Calculated properties

Formula	Space group	Method	Result
RbHf2Zr4As3Te6	C2/m	r2SCAN	Drude plasma frequency for E ∥ a 3.73 eV; unscreened plasma frequency along b 3.69 eV; plasma frequency along the c axis 0.24 eV; ratio of the second-smallest to the smallest plasma frequency 12.3
Fe₇Ge₃S₁₃	No. 9	r2SCAN	formation energy per atom -0.36 eV/atom